- Nd3AlS6 (Cmc21): HSEsol (remark: without LO-TO splitting) maximum zone-center phonon frequency (no LO-TO splitting) 460 cm⁻¹
- MnSiN2 (Pna21): r2SCAN meta-GGA (remark: without LO-TO splitting) maximum zone-center phonon frequency (no LO-TO splitting) 945 cm⁻¹